{"compound": "β-Si3N4(0001) terminated with 6.0 NH2/nm² and 6.0 NH/nm²", "system": "etch step (*N)SiF3 + H(g) → *NH + SiF3(g) (H• breaking the last Si-N back bond, from the N side; once the site has reacted with 2 HF; the site also has a dative bond to *NH2), 1.50 nm² cell", "method": "r2SCAN+rVV10", "N-H distance of the newly formed bond in the product [Å]": 1.01}